Simulation summary

At the r²SCAN level, Sc9Sn2N8 (space group P-3m1, trigonal) shows a total magnetic moment per atom of 0.00 μB per atom.

According to r2SCAN+rVV10, La3CdAlS7 (space group P63) has a total magnetic moment per atom of 0.00 μB per atom.

At the r²SCAN level, CaHf8O17 (space group R3) shows a total magnetic moment per atom of 0.00 μB per atom.

At the r²SCAN level, Nd3Si6N11 (space group P21/c) (remark: 4f moments left out) shows a total magnetic moment per atom of 0.00 μB per atom.

According to r²SCAN, NiPt2 (space group R-3m, rhombohedral) has a total magnetic moment per atom of 0.00 μB per atom.

At the r2SCAN+rVV10 level, Ni23Ge6Se4 (space group Amm2, orthorhombic) shows a total magnetic moment per atom of 0.00 μB per atom.

According to r²SCAN, Sn4SbTe2 (space group R3m, rhombohedral) has a total magnetic moment per atom of 0.00 μB per atom.

At the r²SCAN level, Be2(BO3)F (space group Pbca, orthorhombic) shows a total magnetic moment per atom of 0.00 μB per atom.

According to HSE06, AgPaO3 (space group Pnma) has a total magnetic moment per atom of 0.00 μB per atom.

According to HSE06, CuMn14S14I (space group I-4) has a total magnetic moment per atom of 0.00 μB per atom.

According to BEEF-vdW, Na4CaPd15 (space group P4/mmm, tetragonal) has a total magnetic moment per atom of 0.00 μB per atom.

According to r2SCAN+rVV10, Hf12HgTl2Pb4B6Bi3 (space group P-6m2, hexagonal) has a total magnetic moment per atom of 0.00 μB per atom.

At the r²SCAN level, Mn7Ni2Ga7 (space group Pmm2, orthorhombic) shows a total magnetic moment per atom of 0.00 μB per atom.

At the r²SCAN level, Pr2SiO4Te (space group Pbcm, orthorhombic) (remark: 4f moments left out) shows a total magnetic moment per atom of 0.00 μB per atom.

At the r²SCAN level, Mn2SiN3 (space group Cmc21) shows a total magnetic moment per atom of 0.00 μB per atom.

At the r²SCAN level, Ba3Nb2O7 (space group I4/mmm, tetragonal) shows a total magnetic moment per atom of 0.00 μB per atom.

According to r2SCAN+rVV10, Cs2AuH2 (space group I4/mmm, tetragonal) (remark: the magnetic order is undecided) has a total magnetic moment per atom of 0.08 μB per atom.

According to r²SCAN, Ir4Cu (space group P-3m1, trigonal) has a total magnetic moment per atom of 0.00 μB per atom.

According to r²SCAN, BiAlO4 (space group I41md, tetragonal) has a total magnetic moment per atom of 0.00 μB per atom.

At the HSEsol level, Al6CON4 (space group P21, monoclinic) shows a total magnetic moment per atom of 0.00 μB per atom.

At the r²SCAN level, TlCuO2 (space group R-3m, rhombohedral) shows a total magnetic moment per atom of 0.00 μB per atom.

According to HSEsol, Ba2Cu2ZnO2Te2 (space group Cmce, orthorhombic) has a total magnetic moment per atom of 0.00 μB per atom.

According to r2SCANh, Mg7Cd3Zn2As8 (space group Pmm2) has a total magnetic moment per atom of 0.00 μB per atom.

According to r²SCAN, CsCl-type IrGa has a total magnetic moment per atom of 0.00 μB per atom.